At the r²SCAN molecular dynamics level, a knocked-on arsenic atom in InGaAs2 (CuAu-ordered zinc blende structure, bonded to 2 Ga and 2 In, 144-atom cell at 0 K, kicked about 3° off [-1-1-1], 2° from pointing at a bonded neighbour, on a line that passes 0.1 Å from the In atom 2.6 Å ahead) (remark: not checked against measurements; from the kinematics of one head-on collision with a free atom) shows a kinematic threshold energy Eth of incident Xe ions for any lasting lattice damage of 12.3 eV and an E_min of electrons to transfer Ed (any surviving defect) of 301 keV.
At the r²SCAN molecular dynamics level, a knocked-on silicon atom in disilicon dinitride oxide (sinoite structure, axes c < b < a, bonded to 3 N and 1 O, 200-atom cell at 0 K, kicked along [-1 -0.34 0.94], 36° from pointing at a bonded neighbour, on a line that passes 0.9 Å from the N atom 3.8 Å ahead) (remark: this method missed its lab check in oxides; from the kinematics of one head-on collision with a free atom) shows a kinematic threshold energy Eth of incident Xe ions for any lasting lattice damage of 53.6 eV and an E_min of electrons to transfer Ed (any surviving defect) of 306 keV.